Computed values

| Formula | Space group | System | Theory | Calculated smallest direct gap [eV] |
|---|---|---|---|---|
| Cd4P6ICl | C2 | biaxially strained by +1.6% in the (010) plane, cell otherwise fixed | DFT-LDA | 1.476 |
| CdZn4O5 | Cm | under biaxial strain of -0.8% in the (001) plane | vdW-DF | 0.711 |